| crystal | symmetry | system | theory | remark | result |
|---|---|---|---|---|---|
| HfSn2S5Se | P3m1 | Te substituting for Se, 1 in 4 | optB86b-vdW | - | calculated energy gap between occupied and unoccupied states 0.188 eV |
| alabandite (manganese monosulfide) | - | (001) slab, 10.2 Å thick film | PBE | not the ground state | work function 4.21 eV |
| Sb3V3N8 | R3 | C substituting for N (next to 3 V), 1 in 16 | PBE | - | substitution energy E_sub 2.88 eV |
| N2NbTi | P-3m1, no. 164 | (10-10) slab, 10.1 Å thick film | PBEsol | - | E_surf 2.03 J/m² |
| ClIn2Sb | P-6m2, no. 187 | 2D slab, N = 2 layers | HSE06 | - | work function 4.91 eV |
| BiSb5Te9 | Cm | sheet, 1 layer | r2SCAN | - | ionization potential (IP) 5.12 eV |
| 1T-palladium ditelluride | - | (10-10) slab, 10.6 Å thick film | PBE | - | avg. NN distance rNN 2.680 angstrom; slab thickness between the outermost nuclei 9.288 angstrom; smallest interatomic separation 2.677 angstrom |
| AlIr | P3m1, no. 156 | neutral Ir vacancy defect (site 2 of 4), biaxially strained by -3% in the (0001) plane, cell of 32 atoms | r2SCAN | - | density of states within about 0.4 eV of the Fermi energy 0.497 states/eV per atom |
| Al4Ni3 | C2/m, no. 12 | - | rev-vdW-DF2 | - | density of states within about 0.2 eV of the Fermi energy 0.493 states/eV per atom |
| InGa2N3 | Cmc21 | (100) surface, 14.9 Å film | PBE+D3(BJ) | - | electron affinity 4.84 eV |
| AlAs3GaIn | P3m1, no. 156 | - | PET-OMAD-S (machine-learned potential) | - | bulk elastic modulus 60 GPa |
| Cd3S2Se | P3m1, no. 156 | neutral S vacancy defect (site 1 of 4), supercell size: 36 atoms, reference: pure elements | PBEsol+D3 | - | E_form 2.97 eV |
| Fe3Mn3Si2 | P-6m2, no. 187 | - | PBE | - | density of states within about 0.4 eV of the Fermi energy 1.079 states/eV per atom; spin polarization around the Fermi energy -4.48 %; largest on-site spin moment 1.423 μB |
| Cd2MgO3 | P-3m1, no. 164 | - | PBE | - | V/N 12.3 Å3/atom |
| LiCuClBr | P3m1 | (11-20) surface, 7.8 Å film | PBE | - | ionization potential (IP) 5.26 eV |
| AlAsInSb | R3m, no. 160 | Ge incorporated on the As sublattice, 1 out of 7 | PBE+D3 | - | substitution energy E_sub 0.69 eV |